Pd2Si5GeP4 in P1 by PBEsol -> energy of mixing from PdSi3P2 and PdGe3P2 in the P1 structure 11.57 meV/atom